DFT results

- amorphous HfO2 with 6.7 OH per nm², reaction HfCl4 → HfCl3* + Cl* at a full inhibitor layer of acetic acid (bound by AcOH + OH* → C2H3O2* + H2O; 6.7 per nm²), 1.19 nm² cell, gas at 10 Pa: transition-state theory on HSE06-D3(BJ)//r2SCAN+rVV10 (remark: not checked against measurements; from a constrained structure, not a true saddle; one patch of a glass that a learned potential made; other bonds change too; the final products' energy is unknown; with estimated vibrations) log10(net TOF / s⁻¹) at 150 °C, without competing reactions -38.3, log10(net TOF / s⁻¹) at 250 °C, without competing reactions -28.6, log10(net TOF / s⁻¹) at 350 °C, without competing reactions -23.7
- amorphous SiO$_2$ with 4.1×10¹⁴ OH/cm², methoxo(methyl)bis(methylcyclopentadienyl)hafnium adsorbed, 1.45 nm² cell: transition-state theory on ωB97M-V//r2SCAN+rVV10 (remark: not checked against measurements; one patch of a glass that a learned potential made; the reference surface relaxed to a lower form; the slab has a lower form) k$_B$ T² d ln k$_{des}$/dT for molecular desorption at 250 °C 1.51 eV, common logarithm of k$_{des}$ in s⁻¹ for the molecularly adsorbed species leaving intact at 150 °C 1.9, common logarithm of k$_{des}$ in s⁻¹ for the molecularly adsorbed species leaving intact at 250 °C 5.4, common logarithm of k$_{des}$ in s⁻¹ for the molecularly adsorbed species leaving intact at 350 °C 7.7, common logarithm of k$_{des}$ in s⁻¹ for the molecularly adsorbed species leaving intact at 450 °C 9.4